Calculated properties

| compound | space group | system | method | result |
|---|---|---|---|---|
| LiHSbNbO6 | R3 | - | r2SCAN meta-GGA | volume 9.6 Å³ per atom |
| Cd$_{5}$S$_{4}$Se | R3m | +1.6% (10-10) biaxial strain, out-of-plane dimension fixed | PBE+D3 | hole effective mass (harmonic mean over directions) 0.317 m_e |
| ZrPtS4 | - | sheet, +1.6% uniaxial strain along a shortest lattice vector | SCAN | electron affinity 5.27 eV |
| PbGe4 | I-4m2 | +2.4% biaxial strain in the (001) plane | optB88-vdW | strain-induced change in total energy 6.838 meV per atom; mean biaxial stress (tension positive) 1.470 GPa |